Crystal  Symmetry  Case  Method  Remark  Result  lab value
MnSiB  Pnma  -  r2SCAN  -  E_f -0.18 eV/atom  -
YKRb2Br6  P4_2/m  -  r2SCAN+rVV10  -  net spin moment 0.00 μ_B/atom  -
Sn2Pt3Mg3Lu  Amm2  -  PBE  -  net spin moment 0.00 μ_B/atom  -
Tc2OsC  P-3m1  -  r2SCAN  -  K_0 382 GPa  -
CoCs3O3I  P-1  -  r2SCAN+U+rVV10  -  V/N 28.1 Å3/atom  -
manganous sulfate  Cmcm  -  r2SCAN+U+rVV10  -  theoretical density 3.51 g cm⁻³; energy relative to competing phases -138 meV atom⁻¹  density = 3.46 g/cm³ (α, X-ray density, from lattice constants)
Cu4MnMg  F-43m  -  r2SCAN  -  V/N 13.5 Å3/atom  -
Fe2BrF5  Imm2  -  r2SCAN+rVV10  -  largest site-resolved magnetic moment 3.90 Bohr magnetons; saturation magnetization 0.00 T; ferromagnetic stabilization energy relative to the lowest competing magnetic order -181 meV per magnetic atom  -
TiMn2O6  P4_2/mnm  -  r2SCAN+U  -  E_f -2.31 eV/atom  -
Mg3SiTe  P4/nmm  -  r2SCAN+rVV10  -  E_f -0.48 eV/atom  -
Nb4SiSb2  I4/mcm  -  r2SCAN+rVV10  -  V/N 19.0 Å3/atom  -
TiCu  Pmma  -  PBE  -  largest site-resolved magnetic moment 0.52 Bohr magnetons; saturation magnetization 0.30 T; spin polarization ratio at the Fermi energy (absolute value) 41 %; ferromagnetic stabilization energy relative to the lowest competing magnetic order 5.9 meV per magnetic atom  -
CuPtPd2  P4/mmm  -  r2SCAN  -  ε_d of occupied Cu states -2.16 eV  -
MnBaAs2  P2_1/m  -  r2SCAN  -  net spin moment 0.00 μ_B/atom  -
Cu11S8  R3m  ISPIN = 1  r2SCAN  -  E_f -0.23 eV/atom  -
VTiCs2Cl6  P-3m1  -  r2SCAN+rVV10  the magnetic order is undecided  net spin moment 0.00 μ_B/atom  -